First-principles data

crystal & system & method & remark & result \\
\hline
cubic SrZrO3(100) on top of monoclinic Al2O3(100) & - & r²SCAN+rVV10 & - & work of separation W_sep 2.00 J/m2; shortest interatomic distance across the interface 1.93 angstrom; interfacial dipole -1.61 eV \\
Hf2Si on Si(001), with segregated H & - & r2SCAN & - & specific interfacial energy 1.03 J/m2 \\
ZrNi2Ga–CdSe(0001) interface & - & r2SCAN & - & specific interfacial energy -0.42 J/m2 \\
C substituting for Si at the Al(001)/Si(001) interface & 1.69×10¹⁴ atoms/cm² & r2SCAN & an idealized interface; this method failed its lab check & ΔΦ_Bn (doped − undoped) 0.01 eV \\
Os(0001)/CeO2(111) interface & - & r²SCAN+rVV10 & this method failed a lab check: a work of adhesion's change between two substrates & work of separation W_sep 1.87 J/m2; metal–substrate work of adhesion W_a (not exceeding 2σ_metal) 1.87 J/m2; contact angle (CA) 119 ° \\
TiN(001)/Mg-terminated KMgF3(001) interface & - & r²SCAN+rVV10 & - & interface spacing 2.26 angstrom \\
Mo(110)/Ta-terminated ε-TaN-type TaN(0001) interface & - & r²SCAN+rVV10 & - & work of separation W_sep 5.88 J/m2; metal–substrate work of adhesion W_a (not exceeding 2σ_metal) 5.88 J/m2; contact angle (CA) 42 °; interface spacing 2.24 angstrom \\
Pt2Ga3 on Si(111) & - & r²SCAN with HSE06 band edges & this method failed its lab check & φ_Bn 0.72 eV; φ_Bp 0.40 eV \\
β-AlGaO3/β-Al0.25Ga1.75O3 heterojunction, strained to β-Al0.25Ga1.75O3 (−201) & - & a dielectric-dependent hybrid with spin–orbit coupling & - & E_c(β-Al0.25Ga1.75O3) - E_c(β-AlGaO3) -0.712 eV; calculated bandgap of β-AlGaO3 6.143 eV; calculated bandgap of β-Al0.25Ga1.75O3 5.306 eV \\
Ni(111)/Li3PO4(110) interface & - & r²SCAN+rVV10 with HSE06 band edges & - & φ_Bn 4.94 eV \\
I4/mmm Y2BiO2(101) on P2/c GdTaO4(001) & - & r²SCAN+rVV10 & this method failed a lab check: work of separation & work of separation W_sep 1.34 J/m2 \\
hexagonal HfB2(10-11) on orthorhombic ZnCl2(010) & - & r²SCAN+rVV10 with HSE06 band edges & this method failed a lab check: a barrier's change between two metals on one substrate & φ_Bn 1.87 eV; φ_Bp 3.70 eV \\
tetragonal AgAlS2(110) on top of tetragonal MgSiAs2(110) & - & r²SCAN+rVV10 & - & ideal work of separation 1.51 J/m2; shortest interatomic distance across the interface 2.21 angstrom; interfacial dipole 0.21 eV \\
GdFeO3-type SrRuO3(100) on α-CaF2(110) & - & r²SCAN+rVV10 with HSE06 band edges & this method failed a lab check: a barrier's change between two metals on one substrate & φ_Bn 2.31 eV; φ_Bp 7.18 eV \\
matlockite-type PbBrF(001)/cuprite Cu2O(110) stack & - & r²SCAN+rVV10 with HSE06 band edges & - & E_v(PbBrF) - E_v(Cu2O) -2.84 eV \\
a-Ta0.7P0.3O2.5 on InGaSb2 & - & dielectric-dependent PBE0 & a learned potential made the glass; this method failed its lab check & calculated band gap of the dielectric 6.079 eV \\
Cu–β-Ga2O3(100) interface & - & r2SCAN & - & specific interfacial energy 1.94 J/m2 \\
Ru(0001)/MgSiN2(010) interface & - & r²SCAN+rVV10 & this method failed its lab check & work of separation W_sep 2.33 J/m2; metal–substrate work of adhesion W_a (not exceeding 2σ_metal) 2.33 J/m2; contact angle (CA) 106 ° \\
TiSb2–InAs(001) interface & - & r2SCAN & - & specific interfacial energy 0.77 J/m2 \\
V2H–6H-SiC(0001) interface & - & r2SCAN & - & specific interfacial energy 1.37 J/m2 \\
single-layer HfS2 on a HfTe2 electrode & - & r²SCAN+rVV10 & - & work of adhesion W_adh for rigid separation 0.232 J/m2; interface distance d 3.486 angstrom; WF of the contact 4.885 eV; vacuum-level shift ΔE_vac upon sheet adsorption 0.271 eV \\
tetragonal BaO2(001)/rhombohedral NaRhO2(10-14) stack & - & r²SCAN+rVV10 with HSE06 band edges & - & E_v(BaO2) - E_v(NaRhO2) -1.17 eV; E_c(BaO2) - E_c(NaRhO2) -0.56 eV \\
As in place of Ge at the interface of GeO2 on Ge(111) & 1.79×10¹⁴ per cm² & r2SCAN & a nearly equal site gives another shift; includes band bending; an idealized interface; this method failed its lab check & upward shift of the GeO2 band edges relative to germanium caused by the dopant -0.65 eV \\
A15 W(111) on cubic Cs2SnCl6(111) & - & r²SCAN+rVV10 with HSE06 band edges & this method failed a lab check: a barrier's change between two metals on one substrate & φ_Bn -0.08 eV; φ_Bp 4.00 eV \\